1. film of Na₂S(111) (Fm3̄m) on Li₂Te(111) (Fm3̄m): r²SCAN+rVV10 with HSE06 band edges valence band offset E_v(Na₂S) − E_v(Li₂Te) -0.972 eV, conduction band offset E_c(Na₂S) − E_c(Li₂Te) -0.306 eV
2. film of La₂SiO₅(010) (P2₁/c) on YOF(0001) (R3̄m): r²SCAN+rVV10 with HSE06 band edges valence band offset E_v(La₂SiO₅) − E_v(YOF) 0.507 eV, conduction band offset E_c(La₂SiO₅) − E_c(YOF) 0.0890 eV
3. film of CaTiO₃(100) (Pnma) on SrTiO₃(110) (Pm3̄m), coincidence cell 3: r²SCAN+rVV10 with HSE06 band edges valence band offset E_v(CaTiO₃) − E_v(SrTiO₃) -0.525 eV, conduction band offset E_c(CaTiO₃) − E_c(SrTiO₃) 0.0661 eV
4. Fm-3m KH(100) on F-43m CdS(110): r²SCAN+rVV10 with HSE06 band edges valence band offset E_v(KH) − E_v(CdS) -1.29 eV, conduction band offset E_c(KH) − E_c(CdS) 1.11 eV